{"compound": "polar orthorhombic ZrO2 (space group Pca2_1) with 6.25% of the cations replaced by Sr and 12.5% by Ta", "system": "no applied stress, random alloy modelled by one Zr26Ta4Sr2O64 SQS, single-domain, axis convention: 1 the longest axis, 3 parallel to P on the fluorite-referenced branch", "method": "LDA", "remark": "not checked against measurements", "elastic constant C44 [GPa]": 77, "elastic constant C55 [GPa]": 78, "elastic constant C66 [GPa]": 109}